First-principles data

LiMgScNb6O11 (P21/m, #11) was studied in HSE06, where its theoretical energy gap equals 1.11 eV.
Within r2SCAN+U, Li2Ni23O24 (P2/m, #10) is found to have a net magnetic moment μ of 0.04 μB/atom.
ordered Zr3Ge0.5Si0.5 (P-4, #81) was studied in r²SCAN, where its incompressibility equals 115 GPa.
CaFe2Si2 (I4/mmm) (elements: metals) was studied in r²SCAN, where its energy cost of the most favourable interchange of two atoms of different species equals 1.95 eV.